Computed values

r²SCAN predicts that LaRuGa [Pnma] has a mean Bader basin volume (La) of 21.8 Å³, a mean Bader basin volume (Ru) of 22.2 Å³ and a mean Bader basin volume (Ga) of 17.8 Å³.

r²SCAN gives CaPd$_{7}$Te$_{2}$ [I4/mmm] a mean Bader basin volume (Ca) of 11.6 Å³, a mean Bader basin volume (Pd) of 19.3 Å³ and a mean Bader basin volume (Te) of 20.4 Å³.

r²SCAN predicts that Ti$_{2}$Ta$_{4}$C$_{3}$Sb$_{3}$ [C2/c] has a mean Bader basin volume (Ti) of 9.6 Å³, a mean Bader basin volume (Ta) of 13.5 Å³, a mean Bader basin volume (C) of 12.6 Å³ and a mean Bader basin volume (Sb) of 25.0 Å³.

r2SCAN+U+rVV10 gives (H$_{3}$O)FeMo$_{2}$O$_{8}$·2H$_{2}$O [P1] a mean Bader basin volume (Fe) of 7.5 Å³, a mean Bader basin volume (Mo) of 11.0 Å³, a mean Bader basin volume (O) of 16.0 Å³ and a mean Bader basin volume (H) of 1.6 Å³.